Simulation summary

According to r2SCAN meta-GGA, cubic Co3InB (No. 221) has a formation energy of 0.0 eV/atom.
At the r2SCAN meta-GGA level, tetragonal CuGa2Se4 (No. 111) shows a width of hyperbolic range of 0.42 eV and a mean interband ε2 from 800 to 2500 nm of 2.9.
At the r2SCAN meta-GGA level, ScHf4N5 (I4/m) (remark: metallic, and in good metals electrons carry most of the heat) shows a bulk over shear modulus of 1.51, a longitudinal sound speed of 6.52 km/s, a transverse sound speed of 3.86 km/s, a mean sound speed of 4.28 km/s, a Debye temperature of 564 K and a minimum lattice thermal conductivity of 1.6 W/(m K).
According to r2SCAN+rVV10, C6H3N3O2S (P21/c) has a mean electron effective mass of 7.60 m_e.
According to r2SCAN+rVV10, monoclinic ordered Rb0.5Na1.5AgBi (No. 6) has a mean electron effective mass of 0.19 m_e.
At the r2SCAN+rVV10 level, monoclinic C20H14F2 (No. 14) shows a mean Bader basin volume (C) of 10.0 Å³, a mean Bader basin volume (H) of 6.4 Å³ and a mean Bader basin volume (F) of 16.1 Å³.
According to r2SCAN+rVV10, trigonal PtTeS (No. 156) has an electrons per atom (filled shells, S 3p) of 4.6 and a band centre from the Fermi level (filled shells, S 3p) of -4.12 eV.
At the r2SCAN meta-GGA level, cubic TiRuRhSn (No. 216) shows a site moments (Ti) of 0.10 μB, a site moments (Ru) of 0.46 μB and a site moments (Rh) of 0.45 μB.